Computed values

Task: estimate the r2SCAN with spin–orbit coupling result for C9H17B10NO (No. 2).
Answer: energy separation of the spin-split valence bands 0.00 meV, valence-band linear Rashba/Dresselhaus spin-splitting coefficient 0.00 eV Å, conduction band spin-splitting energy 0.00 meV and spin-splitting parameter α of the conduction band 0.00 eV Å

Task: estimate the r2SCAN with spin–orbit coupling result for BaFLiNb2O6 (No. 119).
Answer: energy separation of the spin-split valence bands 0.00 meV and conduction band spin-splitting energy 0.00 meV

Q: What does r2SCAN with spin–orbit coupling give for H6Li2O6Sn (No. 14)?
A: The energy separation of the spin-split valence bands is 0.00 meV, the valence-band linear Rashba/Dresselhaus spin-splitting coefficient is 0.00 eV Å, the conduction band spin-splitting energy is 0.00 meV and the spin-splitting parameter α of the conduction band is 0.00 eV Å.

Q: What does r2SCAN with spin–orbit coupling give for BiNaO8SW (No. 82)?
A: The energy separation of the spin-split valence bands is 0.00 meV, the valence-band linear Rashba/Dresselhaus spin-splitting coefficient is 0.09 eV Å and the conduction band spin-splitting energy is 400 meV.